DFT results

CH₃CHO(ads) → CH₃CO(ads) + H(ads) on the Ir(111) surface
functional: harmonic transition-state theory on RPBE//rev-vdW-DF2
remark: the saddle is mainly another motion than the bond's breaking
log10 of the backward rate constant in s⁻¹ (300 °C, per site at unit coverages): 2.2
log10 of the reaction probability per collision from the gas (300 °C): -7.1

sixfold-coordinated site on GaF₃(011̄2), reaction GaCl3* → Ga vacancy + GaCl3(g) at a top Ga atom (originally bonded to 6 F), periodic surface cell, 2.01 nm² in area
functional: r2SCAN+rVV10
remark: not checked against measurements; a state may be metastable
desorption energy of the etch product: 2.94 eV

the gas-phase dissociative ionization e⁻ + In(CF3)2 → In(CF3)⁺ + CF3 + 2 e⁻
functional: ωB97M-V//ωB97X-D3(BJ)
remark: not checked against measurements
thermochemical threshold energy at 0 K: 9.03 eV

amorphous In-Zn oxide (In:Zn = 1:5), O atom (neighbours Zn at 1.97 Å (which has 4 O), Zn at 1.98 Å (5 O), Zn at 2.07 Å (4 O), In at 2.16 Å (5 O); 2.86 Å from the defect) at an O vacancy (charge +2; the missing O was bonded to 2 In and 2 Zn; nearest metals In at 1.8 Å, Zn at 2.2 Å, Zn at 2.5 Å, In at 2.9 Å and Zn at 3.2 Å)
functional: r²SCAN
remark: not checked against measurements; a learned potential made the glass; without the cell's charged background, about 0.2 eV higher per unit of positive charge; with the core hole its sign may differ
initial-state O 1s binding-energy shift (relative to its element's mean in the defect-free film): -0.06 eV
initial-state O 1s binding-energy shift (relative to the same atom without the defect): 0.39 eV

zinc-blende SiGe, Si-site Pd, chemically ordered alloy, total spin moment of 0 μ_B in the 0 charge state and 1 μ_B in the -1 charge state
functional: r²SCAN
remark: the same atoms are lower as another defect; the spin is unsure; this method missed its lab check
transition level above valence band (0/-1): 0.57 eV
transition level below conduction band (0/-1): 0.20 eV

alpha-quartz GeO₂ (P3₁21), Ge-site Hf, global-minimum configuration found for each charge state
functional: HSE06
remark: the supercell may bias an open shell's anisotropy; not checked against measurements
transition level above the valence band top at a hydrostatic volume change of -1.5% (+1/0): 0.192 eV
transition level above the valence band top at a hydrostatic volume change of +1.5% (+1/0): 0.157 eV
transition level above the valence band top at -2% biaxial strain in the (001) plane (+1/0): 0.207 eV
transition level above the valence band top at +2% biaxial strain in the (001) plane (+1/0): 0.125 eV
transition level above the valence band top at -1% strain under uniaxial stress along [100] in the most favourable orientation (+1/0): 0.185 eV
transition level above the valence band top at +1% strain under uniaxial stress along [100] in the most favourable orientation (+1/0): 0.167 eV

bare monoclinic-phase HfO₂ (1̄11) substrate, C atom (in C4F5; bonded to 2 F and C) of reacted hexafluorobutadiene (split into C4F5 (on Hf and O) and F (on Hf)), 0.76 nm⁻² coverage
functional: r2SCAN ΔSCF on r2SCAN+rVV10 geometries
remark: not checked against measurements; other products may be lower
initial-state part of the C 1s shift (relative to C bonded to 2 F and C in gaseous C4F6): 0.50 eV

gaseous ZnH(OtBu), name: (tert-butoxo)hydridozinc
functional: ωB97X-D3(BJ)
Zn-H distance (center to ligand): 1.517 Å
Zn-O distance: 1.777 Å
H-Zn-O angle: 176 degrees

SiO₂-on-Si₃N₄ structure (model no. 2), N atom (bonded to 3 Si at 1.62 to 1.75 Å; 1.6 Å from the defect's centre; 6.2 Å into the amorphous Si3N4 from the interface) at a Si dangling bond (backed by three N) (charge +1; 6.4 Å into the amorphous Si3N4 from the interface) in a stack
functional: HSE06 ΔSCF
remark: atoms' shifts narrowly missed their lab check; one small model of the interface
core-level N 1s binding-energy shift (relative to the same atom without the defect): 1.18 eV

AlN(0001) with three NH₂ and one NH₃ per four surface Al atoms, MoCl5 adsorbed, 1.00 nm² supercell, gas pressure 10 Pa
functional: transition-state theory on rev-vdW-DF2//r2SCAN+rVV10
remark: not checked against measurements; includes a surface proton's move; the polar slab has an unscreened field
log10 of the equilibrium fractional coverage by the intact molecule, ignoring reactions (250 °C): -5.9

gaseous CaBr, name: calcium monobromide
functional: ωB97M-V//ωB97X-D3(BJ)
Ca 4s share of the orbital emptied by vertical ionization: 84 %
share of the orbital emptied by vertical ionization that lies outside the free atoms' occupied shells: 10 %
root-mean-square radius of the orbital emptied by vertical ionization: 2.2 Å

adsorbate-free Ru(0001) paired with hydroxylated monoclinic-phase ZrO₂(1̄11) bearing 4.5 bridging OH per square nanometre, initial uptake of bis(ethylcyclopentadienyl)ruthenium after the inhibitor butylphosphonic acid (100 Pa; a layer with a one-molecule gap in each cell wherever it stays), precursor pressure at the surface 10 Pa
functional: transition-state theory on rev-vdW-DF2//r2SCAN+rVV10 (no better than guessing on published processes)
remark: this method missed its lab check on sticking probabilities; first steps on ideal surfaces, not a film's selectivity; this approach missed its lab check on selectivity; uptake on Ru(0001) is rough; uptake on ZrO2 is rough
log10 of the uptake rate on Ru(0001) over that on ZrO2 (150 °C): 7.7
log10 of the uptake rate on Ru(0001) over that on ZrO2 (250 °C): 6.3

TaP (I4₁md), freestanding 0.92-nm-diameter nanowire oriented along the [110] direction, wire stoichiometry Ta₁₀P₁₀, 20 atoms in the 1D unit cell
functional: RPBE on rescaled r2SCAN geometries
remark: not checked against measurements
excess energy over the bulk crystal (0 K): 0.902 eV/atom
excess energy per nominal surface area (0 K): 2.09 J/m²

N_O defect in melt-quenched amorphous InGaZnO₄ (quench rate: 270 K/ps), averaged over sites
functional: HSE06 (relaxed in HSE06)
remark: a learned potential made the glass; not checked against measurements, and a related check on crystals missed
transition level below conduction band (+1/0): 0.81 eV
transition level below conduction band (0/-1): 0.96 eV
transition level above valence band (+1/-1): 1.62 eV
transition level above valence band (+1/0): 1.70 eV
transition level above valence band (0/-1): 1.54 eV

α-AlF3(11-20), reaction AlCl* + F* + SiCl4(g) → AlCl2* + SiFCl3(g) at a top Al atom (originally bonded to 5 F), 1.39 nm² cell
functional: ωB97M-V//r2SCAN+rVV10
remark: not checked against measurements; a state may be metastable
reaction energy of the ligand's uptake: 0.24 eV

Al-doped monoclinic HfO₂ (P21/c) with Al on 12.5% of cation sites and charge-compensating vacancies on 3.12% of O sites, in-plane lattice fixed to the polar phase's (111) plane at +2% biaxial strain, most stable orientation of this phase, one Hf₂₈Al₄O₆₂ special quasirandom structure
functional: PBEsol
remark: not checked against measurements; the monoclinic phase is strongly distorted
mean static permittivity (at fixed strain): 24.3
static permittivity normal to the film (at fixed strain, with its long axis at about 55° to the film's normal, its twofold axis at about 55° to the film's normal and the normal within its acute angle): 19.3
mean optical permittivity: 4.68
lowest principal static permittivity (at fixed strain): 17.0
middle principal static permittivity (at fixed strain): 22.7
highest principal static permittivity (at fixed strain): 33.2

ThCr2Si2-type BaRh₂As₂ (I4/mmm), crystal structure from r2SCAN
functional: HSE06 + Boltzmann transport with a constant mean free path
remark: the same calculation in r2SCAN missed its lab check; the mean Hall coefficient's sign depends on the scattering that is assumed
ordinary weak-field Hall coefficient at 295 K (negative if electron-like) (field along a): 0.321 ×10⁻¹⁰ m³/C
ordinary weak-field Hall coefficient at 295 K (negative if electron-like) (field along c): 0.616 ×10⁻¹⁰ m³/C
ordinary weak-field Hall coefficient at 295 K (negative if electron-like) (averaged over directions): 0.419 ×10⁻¹⁰ m³/C

rutile SnO₂, Ni interstitial
functional: r2SCAN with HSE06 band edges
remark: a lower state may be missing; an unsure finite-size correction; such peaks were too low in GaN
emission peak if radiative (electron capture at charge +3): 1.11 eV

the product complex of the gas-phase ligand exchange Nb(N(CH3)2)5 + AlH3 → NbH(N(CH3)2)4 + AlH2(N(CH3)2), singlet
functional: ωB97M-V//ωB97X-D3(BJ)
remark: not checked against measurements
enthalpy at 298 K relative to the separated reactants: -175.1 kJ/mol

gas-phase reaction CrCp2 + NH3 → CrCp(NH2) + CpH
functional: r2SCAN-D4//PBE0-D3(BJ)
remark: not checked against measurements; a ground state's spin is unsure; the products need a change of spin; the barrier from the reactants' complex may be much higher
activation enthalpy at 298 K (one step, from separated reactants): 137.3 kJ/mol

YScO₃ in its perovskite form, Pnma (No. 62), unstressed, pseudo-cubic axes ordered a ≤ b ≤ c
functional: r2SCAN+rVV10
remark: this method missed its lab check
soft-mode frequency along a: 191 cm-1
soft-mode frequency along b: 191 cm-1
soft-mode frequency along c: 119 cm-1
soft-mode share of the ionic permittivity along a: 0.27
soft-mode share of the ionic permittivity along b: 0.27
soft-mode share of the ionic permittivity along c: 0.68

electron-impact dissociative attachment of TaH₂ gas forming TaH and H⁻
functional: ωB97M-V//ωB97X-D3(BJ)
remark: not checked against measurements; a ground state's spin is unsure
thermochemical threshold energy at 0 K: 1.96 eV

antiparallel bilayer of MgCl2 on H-MoTe2 midway between AbA BaC and AbA CbA stacking, registry given bottom first, anions in caps, strained to a shared lattice constant a
functional: rev-vdW-DF2
remark: not checked against measurements; sensitive to the choice of valence shells
energy relative to AbA BaC stacking: 12.33 meV per unit cell
interlayer spacing between the facing atomic planes: 3.517 Å

the reactant complex of the gas-phase reaction Ru(chd)(CO)2 + Si(OH)(OSiH3)3 → RuH(OSi(OSiH3)3)(chd)(CO)2, singlet; second reactant: a molecular model of a lone silanol; surface modeled: silica; chd: 1,3-cyclohexadiene
functional: PW6B95-D3(BJ)//ωB97X-D3(BJ)
remark: not checked against measurements
enthalpy at 298 K relative to the separated reactants: -120.8 kJ/mol